We ran r2SCAN+D3(BJ)-ATM on neutral Zr_Ti (site 1 of 3) in ZrTi3NbN5 [R3m] (40 atoms per supercell, pure elements as reference) (remark: doubtful: it includes the strain energy of another functional's geometry) and found that its formation energy is 0.0 eV.

We ran r2SCAN on In_Ge (site 2 of 3) in SnGe3Si10 [R3m] (1 out of 9) and found that its density of states N(E) averaged over approximately EF ± 0.4 eV is 0.079 states/eV per atom.

We ran PBEsol on Ni_Ir (next to 12 Ir) in Ir3Rh [P4/mmm] (1 out of 24) and found that its density of states N(E) averaged over approximately EF ± 0.4 eV is 1.061 states/eV per atom.

We ran HSE06 on InGaAl8N10 [P4/m] and found that its volume per atom is 9 Å3/atom.

When a neutral In vacancy (9-fold site) in La3NiIn5 [P31m] (27-atom cell, from the pure elements) is calculated with PBEsol, the formation energy is 1.2 eV.

When ordered Ba0.5Sr1.5SnTe3 [P1] is calculated with HSE06, the mixing enthalpy with respect to C2/c Ba2SnTe3 and C2/c Sr2SnTe3 is 5.131 meV atom⁻¹.

When the (101) facet of Ca5Pd4Ag [P4/mmm] (13.7 Å thick layer) is calculated with PBEsol, the density of states N(E) averaged over approximately EF ± 0.2 eV is 0.491 states/eV per atom.

When the (110) facet of V4MoPt5 [P4/mmm] (7.6 Å thick layer) is calculated with vdW-DF3-opt2, the computed band gap Eg is 0.0 eV.